{"compound": "amorphous SiO2 with 4.1 OH per nm²", "system": "reaction O-H* + Si2Cl6 → O-SiCl3* + SiHCl3 (first ligand exchange; SiCl3 = trichlorosilyl), 1.45 nm² cell", "method": "HSE06-D3(BJ)//r2SCAN+rVV10 with a CCSD(T) cluster correction", "remark": "r2SCAN+rVV10 missed its lab check on barriers; a lower path may exist; one patch of a glass that a learned potential made", "reaction barrier with respect to the adsorbed initial state [eV]": 1.81, "TS energy relative to isolated reactants [eV]": 0.93, "reverse barrier from the adsorbed products [eV]": 3.31, "largest energy rise from any state to any later state along the reaction coordinate, including product desorption [eV]": 1.81}
{"compound": "fluorinated monoclinic HfO2(-111), with 18.3 F per nm²", "system": "C atom (bonded to 3 H and N; 5.7 Å above the adsorbate-free surface's top heavy atom; one of 5 alike) of intact adsorbed HfCp(NMe2)3, coverage 0.76 per nm²", "method": "HSE06 ΔSCF on r2SCAN+rVV10 geometries", "remark": "its lab check passed, but had no case like this; the surface is metastable, as it has a lower form; a bond of the surface opens", "C 1s binding energy (referenced to the vacuum level of the adsorbate-free surface, calibrated to one measured line) [eV]": 292.37}